PBEsol+SOC gives a neutral Ga vacancy in InGa6AlN8 (F-43m) (32-atom cell) (remark: doubtful: the moment doesn't fit the electron count, so bands are partly filled on this k-mesh) a net spin moment of the cell of 1.602 μB, a largest spin moment on one atom of 0.329 μB and a largest orbital moment on one atom, in size of 0.000 μB.
HSE predicts that a Mn atom occupying a Cu lattice site (MnCu) (next to 1 Al and 7 Zn) in Cu6Zn5Al (C2/m) (on 1 of 18 sublattice sites) has a density of states within about 0.4 eV of the Fermi level of 0.183 states/eV per atom, a spin polarisation near the Fermi level of 2.56 %, a net spin moment of the cell of 4.214 μB and a largest spin moment on one atom of 4.205 μB.
GGA-PBEsol gives an Ag atom occupying a Co lattice site (AgCo) (next to 1 Co, 2 Fe, 7 Ni and 2 Pd) in Fe3Co3PdNi9 (Pm) (on 1 of 6 sublattice sites) a substitution energy of 0.73 eV.
GGA-PBEsol predicts that Zr6Ru2LiZn3 (I4mm) has a longitudinal speed of sound in a polycrystal of 5.065 km/s, a transverse speed of sound in a polycrystal of 2.599 km/s and an elastic Debye temperature of 333.9 K.
PBEsol+SOC gives NbV5 (P2/m) a density of states within about 0.4 eV of the Fermi level of 1.559 states/eV per atom.
r²SCAN+rVV10 predicts that Fe on a lattice site (FeAg) in hcp Ag (P63/mmc) (on 1 of 36 sublattice sites) (remark: doubtful) has a substitution energy of 1.34 eV.
HSE predicts that a neutral Sc-site vacancy (VSc) (next to 12 Al, 1 La and 3 Sc) in LaSc3Al8 (P3m1) (36-atom supercell, referenced to the pure elements) (remark: doubtful: it includes the strain energy of another functional's geometry) has a defect formation energy of 2.77 eV.
HSEsol gives a (11-20)-oriented surface of ScHf3C2S2 (P3m1) (film thickness 8.4 Å) a work function of 3.36 eV.
HISS gives a (11-20)-oriented surface of MgTi5 (P-6m2) (film thickness 7.3 Å) (remark: doubtful: it includes the strain energy of another functional's geometry) a surface energy of 1.82 J/m2.
GGA-PBEsol predicts that a (100)-oriented surface of Mg5LaY2 (I4/mmm) (film thickness 10.6 Å) has a density of states within about 0.2 eV of the Fermi level of 1.159 states/eV per atom.
CHGNet 0.3.0 (machine-learned potential) predicts that Sr6Y3CdAg5 (Pmc21) (middle pair) (remark: doubtful: it relaxed to a cell whose proportions differ from the given one's by over 8%) has an interaction energy of the pair (negative for attraction) of -0.036 eV.
HSE gives a neutral Ca vacancy in CaCu4In (F-43m) (24-atom cell, from the pure elements) (remark: doubtful: it includes the strain energy of another functional's geometry) a defect formation energy of 2.07 eV.